gaseous triethylgallium (GaEt3), C atom (bonded to 3 H and C; one of 3 alike), isolated molecular species by RPBE ΔSCF on r²SCAN+rVV10 geometries (remark: its lab check passed, but lacked some of these elements) → carbon 1s ionisation energy referred to the vacuum level and calibrated against one measured line 290.27 eV, C 1s binding energy shift relative to C bonded to 4 H in gas-phase CH₄ -0.57 eV
α-cristobalite SiO2(101) with 4.9 single silanols per nm², C atom (in C3H9Al; bonded to 3 H and Al; C-Al 1.96 Å; one of 2 alike) of the adsorbed product of the step O-SiMe3* + Al2Me6 → O-Al2Me5* + SiMe4 (earlier: SiMe3(NMe2) binds at O-H and loses NMe2 as HNMe2), coverage 0.61 per nm² by HSE06 ΔSCF on r²SCAN+rVV10 geometries (remark: its lab check passed, but had no case like this; the product may have lower forms) → C 1s binding energy (referenced to the vacuum level of the adsorbate-free surface, calibrated to one measured line) 289.06 eV
clean W(110), C atom (in C5O5W; bonded to O and W; one of 3 alike) of the adsorbed product of the step W(CO)6 → W(CO)5* + CO*, 0.88 nm⁻² coverage by RPBE ΔSCF on r²SCAN+rVV10 geometries (remark: its lab check passed, but had no case like this; the product may have lower forms) → BE(C 1s) relative to the Fermi edge with single-line experimental calibration 285.77 eV
bare a-InGaZnO₄ surface, C atom (bonded to 3 H and C; one of 2 alike) of intact adsorbed iPrOH, 0.86 nm⁻² coverage by r²SCAN ΔSCF on r²SCAN+rVV10 geometries (remark: its lab check passed, but had no case like this; one small patch, and a learned potential made the glass) → C 1s binding energy (referenced to the vacuum level of the adsorbate-free surface, calibrated to one measured line) 290.63 eV
H/Si(100)-(2×1) (1 ML, one H per dimer atom), C atom (in C7H10Ru; bonded to 3 C and Ru) of the adsorbed product of the step Si-H* + Ru(EtCp)(dmpd) → Si-Ru(EtCp)* + Hdmpd (dmpd = 2,4-dimethylpentadienyl), 0.85 nm⁻² coverage by HSE06 ΔSCF on r²SCAN+rVV10 geometries (remark: its lab check passed, but had no case like this; the product may have lower forms; less sure, as electrons probably drifted into a level that the hole pulls down) → C 1s binding energy (referenced to the vacuum level of the adsorbate-free surface, calibrated to one measured line) 289.91 eV
gaseous ethylenediamine, C atom (bonded to 2 H, N and C; one of 2 alike), isolated molecular species by r²SCAN ΔSCF on r²SCAN+rVV10 geometries → carbon 1s ionisation energy referred to the vacuum level and calibrated against one measured line 291.30 eV, C 1s binding energy shift relative to C bonded to 4 H in gas-phase CH₄ 0.46 eV, initial-state component of the C 1s binding energy shift with respect to C coordinated by 4 H atoms in gaseous CH₄ 1.04 eV, screening contribution to the C 1s binding energy shift with respect to C bound to 4 H atoms in gaseous CH₄ -0.58 eV
bare Rh(111), C atom (in C2H5Zn; bonded to 3 H and C) of reacted ZnEt2 (split into C2H5Zn (on Rh) and C2H5 (on Rh)), coverage 1.01 per nm² by PBEsol ΔSCF on r²SCAN+rVV10 geometries (remark: its lab check passed, but had no case like this; other products may be lower; the hole is probably overscreened in this small cell; a charge-transfer final state, so the main line may lie higher) → BE(C 1s) relative to the Fermi edge with single-line experimental calibration 284.28 eV
clean Ru(0001), C atom (bonded to H and 2 C, and to Ru of the surface) of intact adsorbed hexafluoroacetylacetone (enol), 0.99 nm⁻² coverage by RPBE ΔSCF on r²SCAN+rVV10 geometries (remark: its lab check passed, but had no case like this) → BE(C 1s) relative to the Fermi edge with single-line experimental calibration 284.36 eV
clean MgO(100), C atom (bonded to 3 H and C) of intact adsorbed EtOH, 0.71 nm⁻² coverage by HSE06 ΔSCF on r²SCAN+rVV10 geometries → C 1s binding energy (referenced to the vacuum level of the adsorbate-free surface, calibrated to one measured line) 289.97 eV
Ir(111), with a quarter layer of O in fcc hollows (2×2), C atom (bonded to 3 H and C; one of 3 alike) of intact adsorbed dicobalt hexacarbonyl tert-butylacetylene, coverage 0.98 per nm² by PBEsol ΔSCF on r²SCAN+rVV10 geometries (remark: its lab check passed, but had no case like this; at best metastable, as a reacted form is lower) → BE(C 1s) relative to the Fermi edge with single-line experimental calibration 283.89 eV
hydroxylated m-HfO₂(1̄11) slab with 2.3 singly coordinated and 2.3 bridge-bonded OH groups per nm² of surface, C atom (in C9H17HfN2; bonded to H, 2 C and Hf; one of 5 alike) of the adsorbed product of the step O-H* + HfCp(NMe2)3 → O-Hf(C5H5)(NMe2)2* + HNMe2, 0.76 nm⁻² coverage by HSE06 ΔSCF on r²SCAN+rVV10 geometries (remark: its lab check passed, but had no case like this; the product may have lower forms) → C 1s binding energy (referenced to the vacuum level of the adsorbate-free surface, calibrated to one measured line) 289.70 eV
clean AlN(101̄0), C atom (bonded to 3 H and Si; C-Si 1.87 Å) of intact adsorbed SiMe2(NMe2)2, 1.08 nm⁻² coverage by HSE06 ΔSCF on r²SCAN+rVV10 geometries (remark: its lab check passed, but had no case like this; at best metastable, as a reacted form is lower) → C 1s binding energy (referenced to the vacuum level of the adsorbate-free surface, calibrated to one measured line) 290.83 eV